Calculated properties

crystal; system; functional; remark; E_seg^FS (substitutional site in bulk Mo → most stable site on either fracture surface, negative = bound) [eV]
lanthanum at the Σ7 (321)[-111] symmetric tilt grain boundary in body-centered cubic molybdenum; solute coverage of one atom per 0.93 nm²; r2SCAN; not checked against measurements; -5.21